- β-Ga2O3, clean (010) surface, ordered monolayer of the thiol C18H38S (R-SH → RS* + H*, R = octadecyl, H* on a surface anion): r2SCAN+rVV10 on rev-vdW-DF2 geometries (remark: not checked against measurements; the uncoated surface has a lower, rebuilt form; a small difference, which magnifies errors) energy change per molecule added on taking the packing density from 2.91 to 4.37 per nm² (negative if energy is released) -2.6 eV
- adsorbate-free Al(111) surface, ordered monolayer of the sulfonic acid C12H26O3S (R-SO3H → RSO3* + ½ H2, R = dodecyl): optB88-vdW on rev-vdW-DF2 geometries (remark: not checked against measurements; a thicker slab binds a little more weakly; a small difference, which magnifies errors) energy change per molecule added on taking the packing density from 3.63 to 4.15 per nm² (negative if energy is released) -3.5 eV, energy change per molecule added on taking the packing density from 4.15 to 4.84 per nm² (negative if energy is released) -2.9 eV